compound & symmetry & functional & remark & calculated VBM–CBM gap [eV] \\
\hline
trigonal GdYAg$_2$O$_4$ & P$\bar{3}$m1 & r2SCAN & - & 2.89 \\
monoclinic ZrAsO$_4$ & Cm & HSE06 & - & 5.35 \\
orthorhombic FrRbAu$_2$ & Amm2 & r2SCAN & - & 0.24 \\
tetragonal BaZnSn & P4/nmm & HSE06 & - & 0.00 \\
Al(SH)S & Cmc21 & HSE06 & - & 2.83 \\
orthorhombic PBr$_7$ & Pnma & HSE06 & - & 2.41 \\
Zr3FeAu & Fmmm & r2SCAN & - & 0.00 \\
monoclinic La$_6$Ir$_2$Te$_3$Se & C2/m & HSE06 & - & 0.00 \\
triclinic Ba$_2$(HF$_2$)(PF$_6$)F$_2$ & P$\bar{1}$ & r2SCAN & - & 7.10 \\
monoclinic Na$_2$CeMgSe$_4$ & P2/m & HSE06 & - & 1.85 \\
triclinic C$_{12}$H$_{16}$Cl$_2$N$_4$O$_5$ & P$\bar{1}$ & HSE06 & - & 3.64 \\
monoclinic IrSbS & P2$_1$/c & r2SCAN & - & 0.84 \\
rhombohedral Sr$_2$Ca(BO$_3$)$_2$ & R$\bar{3}$m & HSE06 & - & 5.22 \\
tetragonal Fe$_4$Al$_2$C & I4$_1$/amd & r2SCAN & - & 0.00 \\
TmH3 & P-3c1 & GW (G0W0@HSE06) & 4f levels left out & 0.98 \\
NiSc3I3 & P21/m & r2SCAN+rVV10 & - & 0.00 \\